Calculated properties

The Pb_{In} defect (next to 1 As and 3 P) in In2Ga4PAs5 (P3m1) (1/8 substitution) was studied in GAM, where its substitution energy equals 1.23 eV.

The Mn_{Pd} defect (11-fold site) in Pd2Si (dipalladium silicide) (P31m) (1/18 substitution) was studied in MACE-MPA-0 (machine-learned potential), where its substitution energy equals 0.88 eV.

Within MACE-MPA-0 (machine-learned potential), As substituting for S (site 5 of 6) in W2MoS6 (P1) (1 in 24) (remark: doubtful: it includes the strain energy of another functional's geometry) is found to have a substitution energy of 1.79 eV.

The Pt_{Cu} defect in CuF3 (copper trifluoride) (Im-3) (1/8 substitution) was studied in BEEF-vdW (remark: doubtful), where its substitution energy equals -1.00 eV.

Within r2SCAN+D3(BJ), Ti substituting for Sc in ScInN2 (Pmc21) (1 in 8) is found to have a substitution energy of 1.11 eV.

Within SevenNet-0 (machine-learned potential), the Fe_{Cu} defect (next to 1 Ag, 1 Co and 10 Cu) in CoAgCu5 (P1) (1/20 substitution) is found to have a substitution energy of 0.38 eV.

The S_{O} defect (site 2 of 4) in Ga2GeO5 (Pnnm) (1/20 substitution) was studied in HSE, where its substitution energy equals 3.41 eV.

The Ni_{Au} defect in Au2AgIn2Sn (P-4m2) (1/8 substitution) was studied in r²SCAN, where its substitution energy equals 0.31 eV.